| formula | symmetry | system | theory | remark | result |
|---|---|---|---|---|---|
| CrPS4 | - | atomically thin sheet, ε_biax = +1% in plane | HSE06 hybrid DFT | - | electron affinity 4.47 eV |
| orthorhombic Sr2RhO2S2 | Imm2 | (001)-plane biaxial strain: +1% | DFT (PBE) | - | volume 19.0 Å³ per atom |
| rhombohedral Zr3CN | R3c | - | DFT (PBEsol) | doubtful: it includes the strain energy of another functional's geometry | formation energy -1.14 eV per atom |
| TiNbGe2Si2 | C2 | - | rSCAN | - | density of states within about 0.2 eV of the Fermi level 0.276 states/eV per atom |
| orthorhombic tantalum tungsten molybdenum selenide (TaWMo2Se8) | Pmm2 | (010)-plane biaxial strain: +0.75% | GFN1-xTB (tight binding) | - | calculated band gap 0.00 eV |
| orthorhombic manganese tin oxide (Mn2SnO5) | Cmcm | - | PBE+U | - | volume 12.9 Å³ per atom |
| WMo3 | Pmma | - | PET-MAD-S 1.6 (machine-learned potential) | - | volume 15.9 Å³ per atom |
| ordered In0.5Ga0.5Se | - | atomically thin sheet | HSEsol | doubtful | ionization energy 6.63 eV |
| hafnium oxide (HfO2) | - | atomically thin sheet | DFT-LDA | - | ionization energy 8.24 eV |
| tetragonal ordered Ba0.5Ca0.5SnO3 | P4mm | - | SCAN | doubtful | hole mass (harmonic mean over directions) 1.545 m_e |
| K2Ag2SeTe | P4mm | - | DFT-LDA | doubtful | hole mass (harmonic mean over directions) 0.230 m_e |
| trigonal molybdenum vanadium sulfide (MoVS4) | P-3m1 | - | DFT (PBE) | - | density of states within about 0.4 eV of the Fermi level 0.295 states/eV per atom; spin polarisation near the Fermi level -16.00 %; largest spin moment on one atom 0.611 μB |